Computed values

crystal & symmetry & case & theory & remark & result \\
\hline
hydroxylated (0001) surface of α-Al2O3, carrying 15.3 bridging OH per nm², with 0.7 HCl per nm² adsorbed & - & 1.37 nm² cell & r2SCAN+rVV10 & - & broken back-bond count per simulation cell 0.0 \\
the reaction CH2CO* → CH2* + CO* on Rh(111) & - & - & r2SCAN+rVV10//rev-vdW-DF2 & the same calculation in rev-vdW-DF2 missed its lab check; the slab's lower magnetic state isn't used & activation energy from the adsorbed reactant 0.55 eV; energy of the activated complex relative to the reactant in the gas phase -1.54 eV \\
bare Ir(111) & - & surface Ir atom (bonded to 9 Ir, and to B of the adsorbate; 0.1 Å above the adsorbate-free surface's top heavy atom; one of 2 alike) beside the adsorbed product of the step BCl3 → BCl2* + Cl*, coverage 0.98 per nm² & r2SCAN on r2SCAN+rVV10 geometries & the product may have lower forms & atoms-in-molecules (AIM) charge on Ir in the ground state -0.17 e; atoms-in-molecules (AIM) charge on Ir with the core vacancy present and its charge counted -0.32 e; range (max − min) of Ir 4f7/2 shifts over like atoms in the initial-state approximation 0.08 eV \\
ZrO2 in the polar orthorhombic Pca2_1 structure with Ge replacing 6.25% of the cations, the dopants filling adjacent (001) cation planes of the polar phase in turn & - & stress-free, Zr30Ge2O64 cell, single domain, axis 1 the long one and 3 along the polarization as counted from fluorite & r2SCAN+rVV10 & not checked against measurements & stiffness tensor element c44 68 GPa; stiffness tensor element c55 38 GPa; stiffness tensor element c66 86 GPa \\
(Y, Al) co-substituted perovskite SrTiO3 (6 Y on Sr sites and 6 Al on Ti sites per 8 formula units) & - & one quasi-random cell, stress-free, space group Pm, pseudocubic axes a ≤ b ≤ c & DFT-LDA & the same calculation in r2SCAN+rVV10 missed its lab check; omits the quantum motion that keeps real SrTiO3 non-polar & soft-mode frequency (E ∥ a) 200 cm⁻¹; frequency of the b-polarised soft phonon 220 cm⁻¹; frequency of the soft mode polarized along c 223 cm⁻¹; soft-mode fraction of the ionic dielectric constant along a 0.18; soft-mode fraction of the ionic dielectric tensor component ε_ion,bb 0.10; proportion of the ionic dielectric response along c arising from the soft phonon 0.15 \\
one chromium atom on an unsupported 1H-WS2 monolayer with two neighbouring sulfur vacancies on the upper side & - & - & r2SCAN+rVV10 & this method missed its lab check & maximum binding energy over all sites, relative to the free atom (positive = bound) 2.75 eV; transition-state energy for penetration relative to the free atom 0.93 eV; adsorption energy at the most stable site relative to bulk Cr, negative if more stable than the bulk 1.00 eV; transition-state energy for passing through the sheet, relative to bulk Cr 4.68 eV; energy of the most strongly bound site measured from the adatom state on the pristine sheet -1.70 eV; energy difference between the penetration transition state and an adatom on the pristine sheet, positive if the transition state is higher 1.98 eV \\
Si2Cl6 adsorbed on bare monoclinic HfO2(-111) & - & coverage 0.76 per nm², reacted: split into Si2Cl4 (on Hf and O) and 2 × Cl (on Hf), 2 Si-Cl bonds opened & HSE06-D3//r2SCAN+rVV10 & not checked against measurements; other products may be lower & reactive chemisorption energy, gas-phase reference (negative = exothermic) -4.55 eV \\
C_1 on clean GaN(10-10) & - & - & r2SCAN+rVV10 & the adatom is metastable, as it's lower once it enters or rearranges the surface & shortest adatom–N bond length at the global-minimum site 1.19 Å; height h at the preferred adsorption site, above the top atom of the clean surface 1.04 Å; Bader charge at the preferred adsorption site 0.83 e; adatom spin moment magnitude (Hirshfeld) at the preferred adsorption site 0.00 Bohr magnetons \\
aqueous species Co(C2H4NO2)(H2O)4⁺ & - & octahedral, quartet, ligand bound by 1 O on N and 1 carbonyl O, protonated at amide N; ligand, in any protonation state: acetohydroxamate & B3LYP-D4/C-PCM with no outer waters & - & bond distance d(O–H) for the H with the most positive atomic charge 0.971 Å; ZPE correction 432.8 kJ/mol; number of atoms coordinated to Co 6 \\
bare W(110) & - & bis(tert-butylimido)bis(dimethylamido)molybdenum adsorbed on a full inhibitor layer of aniline (bound by aniline → C6H6N* + ½ H2; 2.0 per nm²), 1.48 nm² cell, gas at 10 Pa & transition-state theory on optB88-vdW//r2SCAN+rVV10 & not checked against measurements; with estimated vibrations & log10 of the equilibrium fractional coverage of the molecular (non-dissociated) precursor state at 250 °C, ignoring its reactions -4.4 \\
an N dangling bond (backed by two Si) near the interface of Si2N2O on Si(001) & - & 0.9 Å into the amorphous Si2N2O from interface 1, total charge 0, reaction: N-H → bare N + H in a nearby bond & HSE06 + transition-state theory with a kT/h prefactor & one path at one site in one model; the bonds that change differ from those named; not checked against measurements & log₁₀ of the forward reaction rate (s⁻¹) including zero-point energy at 125 °C -18.2; log₁₀ of the forward reaction rate (s⁻¹) including zero-point energy at 400 °C -5.3 \\
isolated O⁰–Ag⁰ atom pair & - & lowest electronic state found, relative to the separate atoms & scalar-relativistic r2SCAN & not checked against measurements & E_int at R = 1.8 Å -1.964 eV \\
N on O's site in amorphous In-Zn oxide (In:Zn = 1:5) & - & at an O site originally bonded to Zn at 1.90 Å, Zn at 1.91 Å, Zn at 1.92 Å, In at 2.30 Å, Fermi level at the conduction band minimum, against ½N2 and ½O2 & r2SCAN meta-GGA & a learned potential made the glass; not checked against measurements, and a related check on crystals missed; one site in one model; may include the glass's own relaxation; the holes would rather be in the valence band & E_form, charge state +1 5.53 eV \\
gallium-doped wurtzite Al0.83Sc0.17N (33.3% of cation sites) & - & stress-free, one quasi-random Al24Ga16Sc8N48 cell & r2SCAN+rVV10 & - & ECN of N 3.9; mean bond distance of N to its bonded neighbours 1.934 Å \\
gas-phase reaction B(OtBu)3 + H2O → B(OH)(OtBu)2 + tBuOH & - & - & transition-state theory on r2SCAN-D4//PBE0-D3(BJ) & not checked against measurements; the barrier from the reactants' complex may be much higher & base-10 logarithm of the per-molecule reaction rate in s⁻¹ at 200 °C and p(co-reactant) = 100 Pa -7.5; base-10 logarithm of the per-molecule reaction rate in s⁻¹ at 300 °C and p(co-reactant) = 100 Pa -5.8; base-10 logarithm of the per-molecule reaction rate in s⁻¹ at 400 °C and p(co-reactant) = 100 Pa -4.6 \\
GeAsSe & Pnna & C_i, in the growth that favours it most, with chemical potentials relative to the elements of 0 eV for C & r2SCAN+rVV10 with HSE06 band edges & a lower state may be missing; not checked against measurements & defect formation energy at the valence band maximum (q = +3) 2.87 eV; defect formation energy at the valence band maximum (q = +2) 2.61 eV; defect formation energy at the valence band maximum (q = +1) 2.35 eV; defect formation energy at the valence band maximum (q = 0) 3.27 eV; defect formation energy at the valence band maximum (q = -1) 4.92 eV; defect formation energy at the valence band maximum (q = -2) 6.65 eV \\
gas-phase electron-impact dissociative ionization WCl5(SH) + e⁻ → SH⁺ + WCl5 + 2e⁻ & - & - & r2SCAN-D4//ωB97X-D3(BJ) & not checked against measurements & 0 K thermochemical threshold energy 11.97 eV \\
reaction ReO2Cl(g) + e⁻ → ReOCl(g) + O⁻(g) & - & - & B2GP-PLYP-D3(BJ)//ωB97X-D3(BJ) & not checked against measurements & 0 K thermochemical threshold energy 5.65 eV \\
tetragonal BaTiO3 & - & N_O, on the 2c site with 2 Ti neighbours at a mean 1.99 Å & r2SCAN with HSE06 band edges & the perfect host is probably unstable at 0 K; an unsure finite-size correction; the host's gap is unsure; this method missed its lab check & ε(+5/+4) − E_v 0.48 eV; E_c − ε(+5/+4) 2.83 eV \\
Ir in place of one Mo atom 4.4 Å below the Mo(110) surface & - & - & r2SCAN+rVV10 on rescaled rev-vdW-DF2 geometries & the same calculation in rev-vdW-DF2 missed its lab check on pure metals & energy to replace one molybdenum atom with iridium using the elemental solids as reservoirs 0.31 eV \\
a-InZnO (In:Zn = 1:1) & - & Zn atom (bonded to 4 O; 3.62 Å from the defect) at interstitial H (charge -1; as H on metal; nearest metals In at 1.8 Å, In at 2.0 Å, In at 2.9 Å, In at 2.9 Å and In at 3.0 Å) & HSE06 on r2SCAN geometries & such values missed their lab check; a learned potential made the glass; usually not the lowest form at this charge & nuclear quadrupole coupling constant C_Q of ⁶⁷Zn 22.1 MHz \\
free-standing rutile (P42/mnm) SnO2(101) slab with 6 cation layers & - & with 3 HF taken up on each face per 27 Å² cell & r2SCAN+rVV10 & not checked against measurements & cation interlayer relaxation Δd_1,2 vs. bulk (counted from the surface inward, top and bottom averaged) 0.2 %; cation interlayer relaxation Δd_2,3 vs. bulk (counted from the surface inward, top and bottom averaged) -0.1 %; cation interlayer relaxation Δd_3,4 vs. bulk (counted from the surface inward, top and bottom averaged) 0.0 % \\
Hf0.5Zr0.5O2 (polar orthorhombic Pca2₁) doped with Ga on 6.25% of the cation sublattice and charge-balanced by vacancies on 1.56% of O sites & - & (001) film at -3% biaxial strain, one quasi-random Hf15Zr15Ga2O63 cell, single domain, axis 1 the long one and 3 along the polarization as counted from fluorite & r2SCAN+rVV10 & - & clamped-ion elastic constant C33 473 GPa \\
clean Ru(0001) & - & reaction Ru(EtCp)2 → Ru(EtCp)* + EtCp* (Ru(EtCp)2 = bis(ethylcyclopentadienyl)ruthenium), 1.01 nm² cell, gas at 10 Pa & transition-state theory on r2SCAN+rVV10 & this method missed its lab check on sticking probabilities; a higher saddle may lie on the way; a structure isn't fully relaxed; crowded by its periodic images; the adsorbed molecule has a nearly broken bond; with estimated vibrations & log10 of the net rate per site in s⁻¹ at 150 °C, ignoring competing reactions -6.0; log10 of the net rate per site in s⁻¹ at 250 °C, ignoring competing reactions -2.3; log10 of the net rate per site in s⁻¹ at 350 °C, ignoring competing reactions 0.1; log10 of the net rate per site in s⁻¹ at 450 °C, ignoring competing reactions 1.9 \\